Simulation summary

Crystal & Case & Theory & Remark & Result \\
\hline
β-Si$_3$N$_4$ (0001) slab with 6.0 surface NH$_2$ and 6.0 surface NH per square nanometer & etch step (*N)2(*NH)SiF + HF(g) + iPrOH(g) → (*N)2SiF2···*NH2 + CH3(CH(CH3)(OH))(g) (HF adding across the Si-N back bond (to *NH), with iPrOH as the proton's relay), surface unit cell of 1.50 nm² & r2SCAN+rVV10 & not checked against measurements & co-adsorption energy of both molecules before reaction (negative if bound) -1.44 eV; ΔE (separated reactants → separated products) 0.07 eV; reaction energy with products still adsorbed, relative to the separated reactants -0.66 eV; energy to desorb the gaseous product 0.73 eV \\
a-SiO$_2$ surface, OH coverage 4.1 nm⁻² & etch step (*O)2SiF2 + HCl(g) + H2O(g) → (*O)SiClF2 + *OH + H2O(g) (HCl breaking the Si-O back bond, with H2O as the proton's relay; once the site has reacted with 1 HF), one Si at the site coordinated before the step to F at 1.57 and 1.58 Å and O at 1.59 and 1.61 Å, 1.45 nm² simulation cell & HSE06-D3(BJ)//r2SCAN+rVV10 & not checked against measurements; a proton is already shared or passed in the adsorbed state; one patch of a glass that a learned potential made; one site of one small amorphous model; the surface is metastable, as it has a lower form & co-adsorption energy of both molecules before reaction (negative if bound) -1.19 eV \\